At the BEEF-vdW level, WSTe [R3m] shows a volume of 23.2 Å3/atom.

At the GGA-PBEsol level, AuIn [P-1] shows an enthalpy of formation of -0.19 eV/atom. Experiment gives AuIn (phase not stated) a formation enthalpy of -10.8 kcal/mol (298.15 K).

At the GGA-PBEsol level, Ag2CuAsS4 [I-4] shows a volume of 20.3 Å3/atom.

According to SevenNet-0 (machine-learned potential), K2RhO2F [P-3m1] (remark: without LO-TO splitting) has a maximum zone-center phonon frequency (no LO-TO splitting) of 409 cm^-1.

At the r²SCAN+SOC level, ZrNbW2Ge2 [P4mm] (with the lattice vectors of ZrNbV2Ge2) shows a DOS within ~0.2 eV of EF of 0.466 states/eV per atom.

According to GGA-PBEsol, HgMg3S4 [R3m] (remark: without LO-TO splitting) has a maximum zone-center phonon frequency (no LO-TO splitting) of 384 cm^-1.

At the GGA-PBEsol level, Be3Hg2Se3Te2 [Cm] shows a hole eff. mass (directional harmonic avg.) of 0.478 m_0.

At the r²SCAN+rVV10 level, Hf2PtSe4Te2 [P3m1] shows a volume of 26.0 Å3/atom.

According to GGA-PBEsol, SrZrSO6 [P312] has a lowest optical phonon frequency at Γ (imaginary shown as negative) of 43.08 cm^-1, an average ε∞ of 3.764, a long-wavelength index of refraction (isotropic average) of 1.940 and an optical birefringence (extraordinary minus ordinary) of -0.265.

At the r²SCAN+D3(BJ)-ATM+SOC level, Ti3MoAl2C2 [P3m1] shows an enthalpy of formation of -0.71 eV/atom.

At the PET-OMat-S (machine-learned potential) level, PtAuIn2 [P-3m1] shows a volume of 22.3 Å3/atom.

At the optPBE-vdW level, MgTaIrZn [F-43m] shows a lowest optical phonon frequency at Γ (imaginary shown as negative) of 106.9 cm^-1.